DFT results

crystal, case, method, remark, result
bare TiN(100) surface, "inhibitor layer of hexanethiol (bound by HexSH → C6H13S* + ½ H2), 1.78 nm² cell", r2SCAN+rVV10, this method missed its lab check on layers' densities and losses, differential reaction energy per molecule between coverages of 0 and 0.6 nm⁻² -1.79 eV; differential reaction energy per molecule between coverages of 0.6 and 1.1 nm⁻² -1.94 eV; differential reaction energy per molecule between coverages of 1.1 and 1.7 nm⁻² -1.89 eV; differential reaction energy per molecule between coverages of 1.7 and 2.2 nm⁻² -1.84 eV; differential reaction energy per molecule between coverages of 2.2 and 3.4 nm⁻² -1.51 eV; differential reaction energy per molecule between coverages of 3.4 and 3.9 nm⁻² -1.49 eV
α-cristobalite SiO₂(101) surface with 4.9 single silanol groups per nm², "ordered monolayer of the silanetriol C12H25F3O3Si (O-H* + R-Si(OH)3 → O-Si(OH)2R* + H2O, R = 12,12,12-trifluorododecyl)", r2SCAN+rVV10 on rev-vdW-DF2 geometries, "not checked against measurements; the silanes aren't cross-linked; a small difference, which magnifies errors", differential reaction energy per molecule from 2.45 to 4.90 molecules/nm² (negative = favorable) -1.7 eV
(110) face of bare molybdenum, "ordered monolayer of the alkyne C6H10 (R-C≡CH → RCC* + ½ H2, R = butyl)", optB88-vdW on rev-vdW-DF2 geometries, "not checked against measurements; a small difference, which magnifies errors", differential reaction energy per molecule from 3.58 to 4.09 molecules/nm² (negative = favorable) -2.8 eV; differential reaction energy per molecule from 4.09 to 4.77 molecules/nm² (negative = favorable) -3.5 eV
(110) face of bare tungsten, "ordered monolayer of the phosphonic acid C6H7O3P (R-PO(OH)2 → RPO3H* + ½ H2, R = phenyl)", r2SCAN+rVV10 on rev-vdW-DF2 geometries, "not checked against measurements; a small difference, which magnifies errors", differential reaction energy per molecule from 3.54 to 4.04 molecules/nm² (negative = favorable) -3.6 eV; differential reaction energy per molecule from 4.04 to 4.72 molecules/nm² (negative = favorable) -4.6 eV
hydroxylated m-ZrO₂(1̄11) with 4.5 bridging OH/nm², "inhibitor layer of bis(dimethylamino)dimethylsilane (bound by SiMe2(NMe2)2 + H* → SiC4H12N* + C2H7N), 1.33 nm² cell", ωB97M-V//r2SCAN+rVV10, r2SCAN+rVV10 missed its lab check on layers' densities and losses, differential reaction energy per molecule between coverages of 0 and 0.8 nm⁻² -1.71 eV; differential reaction energy per molecule between coverages of 0.8 and 1.5 nm⁻² -1.80 eV; differential reaction energy per molecule between coverages of 1.5 and 2.3 nm⁻² -1.73 eV; differential reaction energy per molecule between coverages of 2.3 and 3 nm⁻² 0.40 eV
(111) face of bare copper, "ordered monolayer of the alkyne C14H26 (R-C≡CH → RCC* + ½ H2, R = dodecyl)", BEEF-vdW on rev-vdW-DF2 geometries, "not checked against measurements; a small difference, which magnifies errors", differential reaction energy per molecule from 3.64 to 4.55 molecules/nm² (negative = favorable) -1.1 eV; differential reaction energy per molecule from 4.55 to 5.21 molecules/nm² (negative = favorable) 0.2 eV
unmodified WO₃(001) in the monoclinic phase, "ordered monolayer of the phosphonic acid C18H39O3P (R-PO(OH)2 → RPO3H* + H*, R = octadecyl, H* on a surface anion)", BEEF-vdW on rev-vdW-DF2 geometries, "not checked against measurements; a small difference, which magnifies errors; at one density or more, protons moved, so the layer isn't quite the equation's product", differential reaction energy per molecule from 1.84 to 3.69 molecules/nm² (negative = favorable) -2.2 eV
clean (101) facet of anatase-phase TiO₂, "ordered monolayer of the thiol C18H38S (R-SH → RS* + H*, R = octadecyl, H* on a surface anion)", rev-vdW-DF2, "not checked against measurements; a small difference, which magnifies errors; at one density or more, not every molecule is bonded to the surface; at one density or more, protons moved, so the layer isn't quite the equation's product", differential reaction energy per molecule from 3.45 to 5.17 molecules/nm² (negative = favorable) -2.0 eV
unmodified HfO₂(001) in the monoclinic phase, "ordered monolayer of the thiol C12H23F3S (R-SH → RS* + H*, R = 12,12,12-trifluorododecyl, H* on a surface anion)", optB88-vdW on rev-vdW-DF2 geometries, "not checked against measurements; a small difference, which magnifies errors; at one density or more, includes a rearrangement of the surface", differential reaction energy per molecule from 2.53 to 3.79 molecules/nm² (negative = favorable) -2.7 eV
bare Ru(0001), "ordered monolayer of the alkyne C14H26 (R-C≡CH → RCC* + ½ H2, R = dodecyl)", optB88-vdW on rev-vdW-DF2 geometries, "not checked against measurements; a small difference, which magnifies errors", differential reaction energy per molecule from 3.97 to 4.54 molecules/nm² (negative = favorable) -2.8 eV; differential reaction energy per molecule from 4.54 to 5.29 molecules/nm² (negative = favorable) -3.1 eV
(111) face of bare rhodium, "ordered monolayer of the phosphonic acid C12H27O3P (R-PO(OH)2 → RPO3H* + ½ H2, R = dodecyl)", rev-vdW-DF2, "not checked against measurements; a small difference, which magnifies errors", differential reaction energy per molecule from 3.22 to 4.02 molecules/nm² (negative = favorable) -2.4 eV; differential reaction energy per molecule from 4.02 to 4.60 molecules/nm² (negative = favorable) -2.1 eV
bare Cu2O(111), "ordered monolayer of the phosphonic acid C18H39O3P (R-PO(OH)2 → RPO3H* + H*, R = octadecyl, H* on a surface anion)", r2SCAN+rVV10 on rev-vdW-DF2 geometries, "not checked against measurements; a non-stoichiometric surface may be more stable; a small difference, which magnifies errors; at one density or more, not every molecule is bonded to the surface; at one density or more, protons moved, so the layer isn't quite the equation's product; at one density or more, includes a rearrangement of the surface", differential reaction energy per molecule from 3.23 to 4.84 molecules/nm² (negative = favorable) -3.4 eV
"hydroxyl-terminated α-Al₂O₃(0001) (bridging OH, 15.3 nm⁻²)", "ordered monolayer of the aminosilane C8H21NSi (O-H* + R-SiMe2(NMe2) → O-SiMe2R* + HNMe2, R = butyl)", r2SCAN+rVV10 on rev-vdW-DF2 geometries, "not checked against measurements; a small difference, which magnifies errors", differential reaction energy per molecule from 2.04 to 2.56 molecules/nm² (negative = favorable) -0.7 eV; differential reaction energy per molecule from 2.56 to 3.41 molecules/nm² (negative = favorable) 2.6 eV
(110) face of bare tantalum, "ordered monolayer of the phosphonic acid C4H11O3P (R-PO(OH)2 → RPO3H* + ½ H2, R = butyl)", rev-vdW-DF2, "not checked against measurements; a small difference, which magnifies errors; at one density or more, a proton has passed between the heads, so the equation gives their average form", differential reaction energy per molecule from 4.35 to 5.21 molecules/nm² (negative = favorable) -2.0 eV
a-InGaZnO₄ with an OH site density of 6.9 sites/nm², "inhibitor layer of (dimethylamino)trimethylsilane (bound by SiMe3(NMe2) + H* → SiC3H9* + C2H7N), 1.16 nm² cell", r2SCAN+rVV10, this method missed its lab check on layers' densities and losses; one patch of a glass that a learned potential made; the slab has a lower form, differential reaction energy per molecule between coverages of 0 and 0.9 nm⁻² -1.07 eV; differential reaction energy per molecule between coverages of 0.9 and 1.7 nm⁻² -1.02 eV; differential reaction energy per molecule between coverages of 1.7 and 2.6 nm⁻² -0.96 eV; differential reaction energy per molecule between coverages of 2.6 and 3.4 nm⁻² -0.61 eV; differential reaction energy per molecule between coverages of 3.4 and 4.3 nm⁻² 0.65 eV
bare rutile SnO2(110), "ordered monolayer of the thiol C4H10S (R-SH → RS* + H*, R = butyl, H* on a surface anion)", r2SCAN+rVV10 on rev-vdW-DF2 geometries, "not checked against measurements; sensitive to the slab's thickness; a small difference, which magnifies errors; at one density or more, the slab's gap closes, so charge may pass between its sides", differential reaction energy per molecule from 3.11 to 4.66 molecules/nm² (negative = favorable) -0.6 eV